Computed values

one N atom replacing one O atom in a-InGaZnO4 (O site coordinated by one Ga (1.90 Å), one Zn (2.13 Å) and two In (2.18, 2.25 Å) in the pristine host) was studied in HISS (remark: a learned potential made the glass; not checked against measurements, and a related check on crystals missed; a single hole may be bound too weakly; one site in one model), where its transition level below conduction band (+1/0) equals 1.57 eV, its transition level below conduction band (0/-1) equals 1.33 eV, its transition level above valence band (+1/0) equals 1.92 eV and its transition level above valence band (0/-1) equals 2.17 eV.